DFT results

* Hg<sub>3</sub>WO<sub>4</sub> [C2/c, no. 15], (0 1 0) surface: r2SCAN+U E<sub>vac</sub> − E<sub>VBM</sub> 5.98 eV
* GdBiFe<sub>2</sub>O<sub>6</sub> [P2<sub>1</sub>/m, no. 11], (1 2 -1) surface: r²SCAN E<sub>vac</sub> − E<sub>VBM</sub> 5.68 eV
* MgIn<sub>4</sub>ON<sub>4</sub> [Cmc2<sub>1</sub>, no. 36], (1 0 0) surface: r2SCAN+rVV10 E<sub>vac</sub> − E<sub>VBM</sub> 4.80 eV
* PbYBiZrO<sub>6</sub> [P4bm, no. 100], (1 1 0) surface: r2SCAN+rVV10 E<sub>vac</sub> − E<sub>VBM</sub> 4.27 eV
* MgBe<sub>3</sub>GeN<sub>4</sub> [P3m1, no. 156], (11-20) surface: r²SCAN E<sub>vac</sub> − E<sub>VBM</sub> 4.92 eV
* NaPt<sub>2</sub>S<sub>3</sub> [R-3m, no. 166], (0001) surface: r2SCAN+rVV10 E<sub>vac</sub> − E<sub>VBM</sub> 4.17 eV
* Cs<sub>2</sub>ZnPb [P4<sub>2</sub>/m, no. 84], (0 0 1) surface: r²SCAN E<sub>vac</sub> − E<sub>VBM</sub> 1.57 eV
* WMoI4 [Cmc21], (100) surface: r²SCAN E<sub>vac</sub> − E<sub>VBM</sub> 6.19 eV
* Mg<sub>4</sub>CuAg<sub>3</sub>Sb<sub>4</sub> [I-4c2, no. 120], (0 0 1) surface: r2SCAN+rVV10 E<sub>vac</sub> − E<sub>VBM</sub> 4.44 eV
* SrWMoO<sub>7</sub> [P2<sub>1</sub>/c, no. 14], (0 0 1) surface: r²SCAN E<sub>vac</sub> − E<sub>VBM</sub> 8.13 eV
* RbAsOF2 [P212121], (100) surface: r²SCAN E<sub>vac</sub> − E<sub>VBM</sub> 5.38 eV
* barium disulfide [P6<sub>3</sub>/mmc, no. 194], (0001) surface: r2SCAN+rVV10 E<sub>vac</sub> − E<sub>VBM</sub> 5.23 eV
* ordered Ga<sub>0.5</sub>Al<sub>0.5</sub>Sb<sub>0.75</sub>As<sub>0.25</sub> [C2, no. 5], (1 0 1) surface: r²SCAN E<sub>vac</sub> − E<sub>VBM</sub> 5.04 eV
* lead hexafluorosilicate [P4<sub>2</sub>/mcm, no. 132], (1 0 2) surface: r2SCAN+rVV10 E<sub>vac</sub> − E<sub>VBM</sub> 9.29 eV
* aluminium oxyfluoride [Cmcm, no. 63], (0 1 0) surface: r²SCAN E<sub>vac</sub> − E<sub>VBM</sub> 9.55 eV
* CdZn2O3 [Imm2], (100) surface: r²SCAN E<sub>vac</sub> − E<sub>VBM</sub> 5.83 eV
* CsKLiBiO<sub>3</sub> [P2<sub>1</sub>/m, no. 11], (1 0 0) surface: r²SCAN E<sub>vac</sub> − E<sub>VBM</sub> 3.91 eV
* gallium(II) sulfide [R-3m, no. 166], (0001) surface: r2SCAN+rVV10 E<sub>vac</sub> − E<sub>VBM</sub> 6.13 eV; vs lab value: GaS (P63/mmc): ionisation energy = 6.5 eV
* BaPdF6 [R-3m], (11-20) surface: r²SCAN E<sub>vac</sub> − E<sub>VBM</sub> 8.53 eV
* calcium titanium oxide [R-3, no. 148], (01-12) surface: r²SCAN E<sub>vac</sub> − E<sub>VBM</sub> 5.70 eV
* Tl<sub>2</sub>SrTe<sub>2</sub> [P4/nmm, no. 129], (0 0 1) surface: r2SCAN+rVV10 E<sub>vac</sub> − E<sub>VBM</sub> 3.96 eV
* Pd2Se2S [Pmmn], (001) surface: r2SCAN+rVV10 E<sub>vac</sub> − E<sub>VBM</sub> 4.94 eV
* TlScS<sub>2</sub> [R-3m, no. 166], (0001) surface: r2SCAN+rVV10 E<sub>vac</sub> − E<sub>VBM</sub> 4.28 eV
* TlScTe<sub>2</sub> [R-3m, no. 166], (0001) surface: r²SCAN E<sub>vac</sub> − E<sub>VBM</sub> 3.58 eV